At the DFT (LDA) level, Rh<sub>3</sub>V (R-3m) shows an electronic density of states near the Fermi level (within about 0.4 eV) of 0.792 states/eV per atom.
At the DFT (r2SCAN) level, Zn<sub>3</sub>MnO<sub>4</sub> (P-43m) shows an electronic density of states near the Fermi level (within about 0.4 eV) of 0.228 states/eV per atom, a DOS spin polarization near E<sub>F</sub> of 99.68 %, a highest zone-center phonon frequency of the computed cell of 532.2 cm^-1, a highest spin moment of any atom of 4.160 μB and an energy of mixing ΔE<sub>mix</sub> (reference states: ZnO and MnO, both in space group F-43m) of -10.52 meV per atom.
According to vdW-DF3-opt1, InZnAu<sub>2</sub>Ba (F222) has an electronic density of states near the Fermi level (within about 0.4 eV) of 0.523 states/eV per atom.
At the DFT-PBEsol level, RhIr<sub>5</sub>Si<sub>4</sub> (C2/m) shows an electronic density of states near the Fermi level (within about 0.4 eV) of 0.224 states/eV per atom, a G<sub>H</sub> of 111.8 GPa, an E<sub>VRH</sub> of 293.2 GPa, a highest zone-center phonon frequency of the computed cell of 465.3 cm^-1, an energy of mixing ΔE<sub>mix</sub> (reference states: Ir<sub>3</sub>Si<sub>2</sub> and Rh<sub>3</sub>Si<sub>2</sub>, both in space group P-3m1) of -5.051 meV per atom and a polycrystalline Poisson's ratio ν (Hill average) of 0.312.
According to hybrid DFT (HSE06), Sc6AlGaSi4 (C2/m) (+1.6% biaxial strain in the (001) plane) has an electronic density of states near the Fermi level (within about 0.4 eV) of 0.414 states/eV per atom, a strain energy E<sub>s</sub> of 7.350 meV per atom and an average in-plane stress (tensile positive) of 3.795 GPa.
According to TPSS, Ru<sub>2</sub>CaSrGe<sub>2</sub> (P4mm) has an electronic density of states near the Fermi level (within about 0.4 eV) of 0.449 states/eV per atom.
According to DFT (LDA), Rh<sub>6</sub>AlHf<sub>2</sub>Sc<sub>3</sub> (Immm) has an electronic density of states near the Fermi level (within about 0.4 eV) of 0.604 states/eV per atom.
At the r2SCAN+SOC level, HfTi4ZrN6 (P4/mmm) shows an electronic density of states near the Fermi level (within about 0.4 eV) of 0.377 states/eV per atom.
At the DFT (LDA) level, AlCo<sub>2</sub>Hf (I4/mmm) shows an electronic density of states near the Fermi level (within about 0.4 eV) of 0.688 states/eV per atom, a DOS spin polarization near E<sub>F</sub> of 12.71 % and a highest spin moment of any atom of 0.406 μB.
At the HISS level, Ba2Cd (C2/m) shows an electronic density of states near the Fermi level (within about 0.4 eV) of 0.879 states/eV per atom.
According to OFR2, Cu<sub>2</sub>GeSeTe<sub>2</sub> (Cm) has an electronic density of states near the Fermi level (within about 0.4 eV) of 0.293 states/eV per atom.
At the hybrid DFT (HSE06) level, B2 RhMn (remark: not the ground state) shows an electronic density of states near the Fermi level (within about 0.4 eV) of 0.554 states/eV per atom, a highest zone-center phonon frequency of the computed cell of 217.2 cm^-1 and a highest spin moment of any atom of 4.358 μB. In the lab, RhMn (tetragonal CuAu (L1_0) type, P4/mmm) shows an ordered moment of 2.3 μB (for Mn, 77 K, neutron diffraction).
According to r2SCAN+SOC, PtRh<sub>3</sub>B<sub>4</sub> (C222) has an electronic density of states near the Fermi level (within about 0.4 eV) of 0.582 states/eV per atom.
According to r2SCAN+SOC, Ta<sub>2</sub>W<sub>2</sub>Si<sub>7</sub>Ge (I4mm) has an electronic density of states near the Fermi level (within about 0.4 eV) of 0.208 states/eV per atom.
At the MS-PBEl level, ordered Ti<sub>0.75</sub>Hf<sub>0.25</sub> (P6<sub>3</sub>/mmc) shows an electronic density of states near the Fermi level (within about 0.4 eV) of 1.151 states/eV per atom.
According to AM05, VTa<sub>3</sub>Hf<sub>2</sub>C<sub>6</sub> (P3m1) has an electronic density of states near the Fermi level (within about 0.4 eV) of 0.312 states/eV per atom.